Computed values

DFT-r2SCAN predicts that AuTe2I in Pmma ([010]–[100] shear strain: +4.5%) has a computed bandgap of 0.00 eV. WC gives TiTa2NbO8 (titanium tantalum niobium oxide) in Cmm2 a DOS near EF (about ±0.4 eV) of 0.436 states/eV per atom. DFT-PBE gives tetragonal pentatantalum trisilicide (-1% biaxial strain parallel to (110)) a DOS near EF (about ±0.4 eV) of 0.370 states/eV per atom, a ΔE vs. the undeformed cell of 4.313 meV per atom and an average in-plane stress (tensile positive) of -4.361 GPa. CHGNet 0.3.0 (machine-learned potential) gives AgTaO3 (silver tantalate) in Pm-3m (-1% biaxial strain parallel to (001)) a ΔE vs. the undeformed cell of 3.309 meV per atom and an average in-plane stress (tensile positive) of -4.265 GPa. DFT-PBEsol predicts that H4AsF in P63mc has a c11 of 2.01 GPa, a c12 of 1.60 GPa, a c13 of 1.79 GPa, a c33 of 4.05 GPa and a c44 of 0.73 GPa. DFT-PBEsol gives B2 cesium iodide a total (electronic + ionic) dielectric constant of 7.8. Experimentally, it has a static permittivity of 6.59. DFT-PBEsol predicts that ordered Sc0.5In0.5N in R-3m (-1.6% biaxial strain parallel to (0001)) has a total (electronic + ionic) dielectric constant of 38.2. DFT-PBE predicts that La2Si3N4O3 in P-42_1m has a hole effective mass mh* harmonically averaged over directions of 1.456 m_0, a shear modulus (VRH average) of 81.26 GPa, a Hill-averaged Young's modulus of 206.3 GPa, a c11 of 274.1 GPa and a c12 of 110.8 GPa. PBE+rVV10L predicts that a 2D slab of TiS2 (titanium disulfide) has an E_vac − E_VBM of 6.78 eV. GW (G0W0 from PBE) predicts that galena (PbS) in Fm-3m has a computed bandgap of 0.81 eV. When it is measured, the band gap is 0.41 eV (direct). revPBE gives rutile molybdenum dioxide in P4_2/mnm a DOS near EF (about ±0.2 eV) of 0.259 states/eV per atom, a spin polarisation near the Fermi level of 87.43 % and a largest local spin magnetic moment μ_spin of 1.171 μB. HSE06@PBE gives thortveitite-type magnesium pyroarsenate in C2/m a computed bandgap of 5.15 eV. PET-OMat-S (machine-learned potential) predicts that Fe3AlC (iron aluminum carbide) in Pm-3m (using the Ti3AlC cell parameters) (remark: without LO-TO splitting) has a highest phonon wavenumber at q = 0 (without LO–TO splitting) of 412 cm-1. PET-MAD-S 1.6 (machine-learned potential) gives HfRuC in P-62m a min. optical phonon freq. at Γ (imag. as negative) of 120.0 cm-1. DFT-PBE predicts that hexagonal yttrium oxysulfide in P-3m1 (+2% biaxial strain parallel to (11-20)) has a me* of 0.68 m_0. DFT (LDA) predicts that a sheet of Sn2SiTe4Se2 has a DOS near EF (about ±0.2 eV) of 0.386 states/eV per atom. PBE+U gives In2Mn4O9 (indium manganese oxide) in C2/m a net spin moment of 1.00 μB per atom. MACE-MPA-0 (machine-learned potential) gives KLuHf2O6 (potassium lutetium hafnium oxide) in Pmm2 an E_f of -3.36 eV/atom. r²SCAN+D3(BJ) gives ordered GaSe0.5S0.5 in P6_3mc (-1.5% biaxial (0001) strain at constant perpendicular cell length) a mean nearest-neighbour distance of 2.375 Å, a shortest Ga–neighbor distance in the first coordination shell of 2.337 Å and a d_max from Ga to its first coordination shell of 2.427 Å. DFT-PBEsol predicts that a 2D slab of ordered W0.5Mo0.5Te2 has an E_f of -0.18 eV/atom. PBE+D3(BJ) predicts that MoWS2Te2 in P-6m2 (+1.5% biaxial strain in the (0001) plane, other dimensions held) has a min. optical phonon freq. at Γ (imag. as negative) of 28.60 cm-1. DFT-PBE predicts that GeAs2S2Te2 in Imm2 has an average volume per atom of 25.6 Å3/atom. DFT-PBEsol predicts that Li3NiC4 (lithium nickel carbide) in Immm (using the Sc3NiC4 cell parameters) has a computed bandgap of 0.00 eV. rev-vdW-DF2 gives PbCdSe2 (lead cadmium selenide) in Cm (using the PbZnSe2 cell parameters) (remark: doubtful: the gap is so narrow that the bands may be crossed or inverted) a computed bandgap of 0.04 eV.